DFT results

| Compound | Symmetry | System | Functional | Electron work function [eV] |
|---|---|---|---|---|
| Ca4Rh3H12 | Im-3m | (211) surface, ending in half a plane of H over Ca2Rh2, H, 4 H and Ca2RhH2 | r2SCAN | 3.41 |
| PrNi | Cmcm | (010) surface, ending in Pr over Ni | r2SCAN | 2.46 |
| tetragonal Cu₂InTm₂ | P4/mbm, #127 | (110)-oriented surface, terminated by half a layer of In over Tm | r2SCAN | 3.94 |
| tetragonal ordered Fe₃Sn₀.₅Si₀.₅ | P4/mmm, #123 | (101)-oriented surface, terminated by Fe over 2 Fe | r2SCAN | 3.87 |
| tetragonal Al₂Pt₅Y | I4/mmm, #139 | (001)-oriented surface, terminated by YPt over 2 Pt | r2SCAN | 4.06 |
| cubic Co₇Fe₉ | Pm3̄m, #221 | (111)-oriented surface, terminated by Fe (out of 4 Fe) over FeCo₃ | r2SCAN | 4.16 |
| Ba2PdS3 | Immm | (101) surface, ending in Ba over S | r2SCAN+rVV10 | 3.24 |
| rhombohedral BiLuO₂ | R3̄m, #166 | (011̄2)-oriented surface, terminated by O over LuBi | r2SCAN | 3.49 |